DFT results

Within r2SCAN meta-GGA, the Rh/S/Rh sandwich with fcc (111) leads and an S coverage of 12.4 atoms/nm² (layers listed bottom-up, with close-packed rows aligned and the two leads in twin orientation) (remark: an idealized interface; a lower structure may exist) is found to have a mean Bader charge of the interlayer's S atoms of -0.35 e and a shortest S-Rh distance of 2.19 Å.